Computed values

- vitreous GeS2, reaction Ge-S + HF → Ge-F + H-S of one molecule with one Ge-S bond, before the molecule arrives, at one 2.25 Å bond selected for its low-energy transition state, attacked Ge coordinated to 4 S, leaving S to 2 Ge at 104° to that bond: r2SCAN+rVV10 (remark: a learned potential made the glass) q_Bader(attacked Ge) 1.39 e, Bader charge on the leaving S atom -0.67 e
- vitreous GeO2, reaction Ge-O + HF → Ge-F + H-O of one molecule with one Ge-O bond, TS for attack on Ge with 4 O ligands, at one bond of length 1.76 Å selected for a low transition state, leaving O attached to 2 Ge at 110° relative to the bond: r2SCAN+rVV10 (remark: a learned potential made the glass; the attacked bond doesn't fully break) q_Bader(attacked Ge) 2.53 e, Bader charge on the leaving O atom -1.27 e, net atomic charge of the molecule's F from Bader analysis -0.73 e, QTAIM charge of the transferred H atom 0.70 e